Computed values

* wurtzite gallium mononitride (space group P6_3mc), vacancy–Cd complex (V_N–Cd_Ga), charge +1, spin 1/2, about Cs symmetry, nucleus: Ga with 4 N at 1.93 to 1.98 Å, 5.45 Å from the atom with the most spin, mean of 2 alike: r²SCAN on HSE06 geometries (remark: this charge is never the stable one) C_Q(⁶⁹Ga) 10.4 MHz, net spin within the atom's Voronoi cell 0.004 electrons
* beta-gallium sesquioxide, Ag-on-Ga substitution, charge 0, spin 1, on the Ga site with 6 O at a mean 2.00 Å, about Cs symmetry, nucleus: Ga with 6 O at 1.93 to 2.09 Å, 3.13 Å from the atom with the most spin, mean of 2 alike: PBEsol on HSE06 geometries C_Q(⁶⁹Ga) 11.9 MHz, net spin within the atom's Voronoi cell -0.002 electrons